Simulation summary

Sr₂CaSnO in P4/mmm / SCAN (remark: doubtful: the cell and its end members may not have kept one structure) / ΔE_mix vs. Pm3̄m Ca₃SnO and Pm3̄m Sr₃SnO 22.33 meV/atom
Sr5CaSn2O2 in I4/mmm / HSE06 / ΔE_mix vs. Pm3̄m Ca₃SnO and Pm3̄m Sr₃SnO 11.91 meV/atom